Computed values

| Formula | Case | Functional | Remark | Result |
|---|---|---|---|---|
| (2×1)-reconstructed Si(100) surface with one Si–OH and one Si–H per dimer, all Si–OH on the same side of the row | surface Si atom (bonded to O and Si, and to 2 O of the adsorbate; 0.4 Å below the adsorbate-free surface's top heavy atom) beside reacted RuO4 (split into O2Ru (on Si) and 2 × O (on Si)), adsorbate coverage of 0.85 per nm² | PBEsol ΔSCF on r²SCAN+rVV10 geometries | its lab check passed, but had no case like this; other products may be lower | Si 2p3/2 XPS binding energy referred to the vacuum level of the surface before adsorption and calibrated to a single measured peak 105.70 eV; Si 2p3/2 relative binding energy (substrate line set to zero) 1.99 eV |
| reaction in which H2O2 in water oxidizes the silicon–germanium bond of the SiGe model cluster SiH(GeH3)(SiH3)-GeH3 | 3 additional explicit water molecules, 1 M etchant, stepwise oxidation | PBE0-D3(BJ)/SMD//B3LYP-D4 | this method missed its lab check | ΔGRC relative to isolated reactants (T = 25 °C) 28.6 kJ/mol; free energy of the adduct intermediate relative to the isolated reactants at 25 °C 101.9 kJ/mol; Gibbs energy of the second transition state relative to the separated reactants (Ge-O forms, Si-Ge breaks, O-O breaks and 2 H transfers, 25 °C) 123.6 kJ/mol; Gibbs free energy change from the separated reactants to the product complex at 25 °C -365.3 kJ/mol |